Simulation summary

r²SCAN+rVV10 predicts that the Mo/o-Hf0.5Zr0.5O2/Mo stack in short circuit ((001)-oriented Pca2_1 film, (110)-oriented metal) (8 cation planes thick, ordered alloy, bcc Mo strained to fit the film, abrupt single-domain model, polarization counted from cubic fluorite, with 1/2 H added for each outermost cation at its top interface, polarized toward the top interface) (remark: not checked against measurements) has an internal electric field along the film normal (positive along the polarization) of 0.7 MV/cm.